Calculated properties

r²SCAN run on 2H-WSe2 (#194), W vacancy paired with a W vacancy (V_W–V_W), 2H phase, at the experimental lattice parameters, q = 0 (remark: such values missed their lab check, which had only other elements) finished: Se 3d E_B(defective) − E_B(pristine) in the initial-state picture for an atom 0.7 Å from the defect centre = 0.78 eV, Se 3d E_B(defective) − E_B(pristine) in the initial-state picture for an atom 2.0 Å from the defect centre = 0.74 eV, W 4f E_B(defective) − E_B(pristine) in the initial-state picture for an atom 2.6 Å from the defect centre = 0.19 eV, Se 3d E_B(defective) − E_B(pristine) in the initial-state picture for an atom 3.0 Å from the defect centre = -0.78 eV, Se 3d E_B(defective) − E_B(pristine) in the initial-state picture for an atom 3.1 Å from the defect centre = -0.64 eV, Se 3d E_B(defective) − E_B(pristine) in the initial-state picture for an atom 3.3 Å from the defect centre = 0.10 eV